SnPdPr [P-62m] by r2SCAN → D(EF) 0.31 per eV per atom
Ru4ZrSi2 [Pnma] by r2SCAN → D(EF) 0.22 per eV per atom
Ir3Yb5 [P4/ncc] by r2SCAN → D(EF) 2.55 per eV per atom
AlPt7Ca2As3 [I-4m2] by r2SCAN → D(EF) 0.31 per eV per atom
Ga3Zn2Ag7 [P2/m] by r2SCAN → D(EF) 0.27 per eV per atom
Sr2Ni3AuSb4 [P-4m2] by r2SCAN → D(EF) 0.44 per eV per atom
Al2EuSi2 [P-3m1] by r2SCAN → D(EF) 0.33 per eV per atom
Pt3FeV2 [Cmmm] by r2SCAN → D(EF) 0.59 per eV per atom
Sb2AsSe [Cm] by r2SCAN+rVV10 → D(EF) 0.31 per eV per atom
Mg2Ir5SiB2 [P4/mbm] by r2SCAN → D(EF) 0.12 per eV per atom
Pt5Pd [Cmmm] by r2SCAN → D(EF) 1.18 per eV per atom
BiSnMg2 [P1] by r2SCAN+rVV10 → D(EF) 0.053 per eV per atom
IrLa4Si [P21/m] by r2SCAN → D(EF) 0.94 per eV per atom
Ca2Ag2In [P4/mbm] by r2SCAN → D(EF) 0.52 per eV per atom
Bi2Rh2La [P4/nmm] by r2SCAN → D(EF) 0.58 per eV per atom
Ba2AgZn2 [Amm2] by r2SCAN → D(EF) 0.61 per eV per atom